Computed values

At the HSE06 hybrid DFT level, YCuMnGe₂ (#119) (uniaxial strain ∥ [110]: -1.5%) shows a density of states within about 0.2 eV of the Fermi energy of 0.305 states/eV per atom, a near-EF spin polarization of -45.61 %, a largest local magnetic moment (spin contribution) of 4.064 Bohr magnetons, an E_strained − E_unstrained of 1.778 meV atom⁻¹ and a uniaxial stress σ (positive in tension) of -2.089 GPa.
According to HSE06 hybrid DFT, chalcopyrite silver thiogallate (uniaxial strain ∥ [110]: +1.2%) has an average lateral strain of -0.418 %.
At the AM05 level, LiScAlBiO₆ (#146) shows a computed lowest direct band-gap energy E_dir of 0.893 eV.
According to PET-MAD-S 1.6 (machine-learned potential), Ga₄P₃As (#38) has a mean phonon thermal conductivity κph at a temperature of 300 K of 40.35 W/m-K and an average lattice thermal conductivity of the isotopically pure crystal at room temperature of 41.71 W/m-K.
According to r2SCAN meta-GGA, GaAlAsSb (#25) has a compression modulus of 63 GPa.
According to HSE06 hybrid DFT, zinc-blende SiGe (#216) (+2.25% [110] uniaxial strain, lateral dimensions fixed) has a computed lowest direct band-gap energy E_dir of 2.127 eV, an E_strained − E_unstrained of 5.780 meV atom⁻¹ and a uniaxial stress σ (positive in tension) of 3.774 GPa.
According to GW (G0W0 from HSE06), GaAl₃N₂P₂ (#6) (+4.5% [001] uniaxial strain, lateral dimensions fixed) has a computed E_gap of 1.78 eV.
According to r2SCAN meta-GGA, Hg3ZnSe4 (R3m) (+2% biaxial strain in the (11-20) plane) has a lattice parameter a of 4.313 Å, a lattice parameter c of 43.05 Å, a volumetric mass density of 7.206 g/cm3, a mean nearest-neighbour distance of 2.606 Å, a shortest bond length from Hg to its first coordination sphere of 2.670 Å and a longest Hg bond length in the first coordination shell of 2.685 Å.